First-principles data

formula	symmetry	system	theory	remark	result
NiCo2Ti3Si3	Cm	+1.5% biaxial strain in the (001) plane	r²SCAN	-	electronic density of states near the Fermi level (within about 0.2 eV) 0.631 states/eV per atom; strain energy 3.911 meV/atom; average in-plane normal stress (+ tensile, − compressive) 2.015 GPa
Ga4Co3Pt	R3	on the lattice of PtPd3Ga4	PBEsol	-	electronic density of states near the Fermi level (within about 0.2 eV) 0.853 states/eV per atom; spin polarization near the Fermi level -45.54 %; maximum site-projected spin moment 0.941 μ_B
Ga2CuRh4Fe	P4/mmm	-	PBEsol	-	electronic density of states near the Fermi level (within about 0.2 eV) 0.486 states/eV per atom; spin polarization near the Fermi level -5.89 %; maximum site-projected spin moment 3.157 μ_B
Pt3Lu2Mg2	R-3m	-	r²SCAN	-	electronic density of states near the Fermi level (within about 0.2 eV) 0.468 states/eV per atom
MgPd5Al4	P4/mmm	-	LDA	-	electronic density of states near the Fermi level (within about 0.2 eV) 0.340 states/eV per atom
Ni2Sr2CP2	C2/m	-	PBEsol	-	electronic density of states near the Fermi level (within about 0.2 eV) 0.460 states/eV per atom
MoBaSe3	Pm-3m	-	r²SCAN+rVV10	-	electronic density of states near the Fermi level (within about 0.2 eV) 0.679 states/eV per atom
Ca4Zn2N2BiSb	P4/mmm	+1.5% shear strain between [001] and [110]	HSE06	-	electronic density of states near the Fermi level (within about 0.2 eV) 0.066 states/eV per atom
In2NBi	P3m1	on the lattice of In2NSb	LDA	-	electronic density of states near the Fermi level (within about 0.2 eV) 0.375 states/eV per atom
TiTe3	P4/mmm	-	PBEsol	-	electronic density of states near the Fermi level (within about 0.2 eV) 0.950 states/eV per atom; spin polarization near the Fermi level 62.48 %; maximum site-projected spin moment 1.497 μ_B
Pd6FeMn2	Fmmm	+3% shear strain between [100] and [010]	r²SCAN	not the ground state	electronic density of states near the Fermi level (within about 0.2 eV) 0.479 states/eV per atom; spin polarization near the Fermi level -47.71 %; maximum site-projected spin moment 4.005 μ_B
NiPtHf2Si4	Pm	+1.5% biaxial strain in the (001) plane	WC	-	electronic density of states near the Fermi level (within about 0.2 eV) 0.303 states/eV per atom
NiCo7Al2	P3m1	at 20 GPa	r²SCAN	-	electronic density of states near the Fermi level (within about 0.2 eV) 0.781 states/eV per atom; spin polarization near the Fermi level -56.83 %; maximum site-projected spin moment 1.854 μ_B
InCu2	C2/m	-	r²SCAN	-	electronic density of states near the Fermi level (within about 0.2 eV) 0.231 states/eV per atom
BaIr2Tl5	Immm	at 3 GPa	PBEsol	-	electronic density of states near the Fermi level (within about 0.2 eV) 0.444 states/eV per atom
SnHg3Se2Te2	P4/mmm	on the lattice of Pb3SnSe2Te2	r²SCAN	-	electronic density of states near the Fermi level (within about 0.2 eV) 0.453 states/eV per atom
HgCo5	Cmmm	-	r²SCAN	-	electronic density of states near the Fermi level (within about 0.2 eV) 0.767 states/eV per atom; spin polarization near the Fermi level -65.79 %; Hill shear modulus 45.44 GPa; Young's modulus E in the Hill approximation 124.7 GPa; maximum site-projected spin moment 1.966 μ_B; isotropic Poisson ratio (VRH) 0.372
Pt2Ni	Cmmm	-	LDA	-	electronic density of states near the Fermi level (within about 0.2 eV) 1.786 states/eV per atom; spin polarization near the Fermi level -34.82 %; maximum site-projected spin moment 0.601 μ_B
PtCoRhTa	Pmmm	+1% uniaxial strain along [001]	LDA	-	electronic density of states near the Fermi level (within about 0.2 eV) 0.746 states/eV per atom; average Fermi velocity 2.883 10⁵ m/s; spin polarization near the Fermi level -1.18 %; maximum site-projected spin moment 0.181 μ_B; strain energy 1.250 meV/atom; uniaxial tensile stress (negative in compression) 3.152 GPa
Cu2Gd	Imma	-1.5% biaxial strain in the (001) plane	HSEsol	-	electronic density of states near the Fermi level (within about 0.2 eV) 0.516 states/eV per atom; spin polarization near the Fermi level -0.87 %; maximum site-projected spin moment 7.189 μ_B
Pb3Ca	Pm-3m	-3% biaxial strain in the (001) plane, other dimensions held	LDA	doubtful	electronic density of states near the Fermi level (within about 0.2 eV) 0.390 states/eV per atom; average Fermi velocity 5.152 10⁵ m/s
ZnAu5	P-62m	-1% uniaxial strain along [0001]	optB88-vdW	-	electronic density of states near the Fermi level (within about 0.2 eV) 0.275 states/eV per atom
A15 AuV3	Pm-3n	+1% uniaxial strain along [001]	r²SCAN	-	electronic density of states near the Fermi level (within about 0.2 eV) 1.601 states/eV per atom; strain energy 1.384 meV/atom; uniaxial tensile stress (negative in compression) 3.279 GPa
Ni4PtFe	Cmmm	+3% biaxial strain in the (100) plane	r²SCAN	-	electronic density of states near the Fermi level (within about 0.2 eV) 0.768 states/eV per atom; spin polarization near the Fermi level -60.11 %; maximum site-projected spin moment 3.268 μ_B; strain energy 14.61 meV/atom; average in-plane normal stress (+ tensile, − compressive) 6.353 GPa
InHfMg2	P4/mmm	-	HSE06	-	electronic density of states near the Fermi level (within about 0.2 eV) 0.332 states/eV per atom; average Fermi velocity 6.552 10⁵ m/s; Hill shear modulus 48.75 GPa; Young's modulus E in the Hill approximation 119.3 GPa; elastic modulus C11 120.2 GPa; elastic modulus C12 64.96 GPa
BaIrIn2	Cmcm	-	r²SCAN	-	electronic density of states near the Fermi level (within about 0.2 eV) 0.479 states/eV per atom
γ-AlTi	P4/mmm	+1% uniaxial strain along [001], other dimensions held	HSE06	-	electronic density of states near the Fermi level (within about 0.2 eV) 0.553 states/eV per atom; average Fermi velocity 5.418 10⁵ m/s; strain energy 1.128 meV/atom; uniaxial tensile stress (negative in compression) 2.154 GPa
Ta9Ir	C2/m	-2% uniaxial strain along [010]	r²SCAN	-	electronic density of states near the Fermi level (within about 0.2 eV) 0.870 states/eV per atom; strain energy 4.108 meV/atom; uniaxial tensile stress (negative in compression) -3.548 GPa
Cu3TiZr2	P4/mmm	-	PBEsol	-	electronic density of states near the Fermi level (within about 0.2 eV) 1.226 states/eV per atom; spin polarization near the Fermi level 2.76 %; Hill shear modulus 27.21 GPa; Young's modulus E in the Hill approximation 76.45 GPa; elastic modulus C11 149.8 GPa; elastic modulus C12 117.3 GPa
Co3Mo3Nb	P-6m2	-1.5% uniaxial strain along [11-20]	PBEsol	-	electronic density of states near the Fermi level (within about 0.2 eV) 0.965 states/eV per atom; strain energy 3.186 meV/atom; uniaxial tensile stress (negative in compression) -5.507 GPa
RhMnP	P-62m	-	rMS-RPBEl	-	electronic density of states near the Fermi level (within about 0.2 eV) 0.403 states/eV per atom; spin polarization near the Fermi level -56.42 %; maximum site-projected spin moment 3.466 μ_B
AgAu8	I4/mmm	-	AM05	-	electronic density of states near the Fermi level (within about 0.2 eV) 0.270 states/eV per atom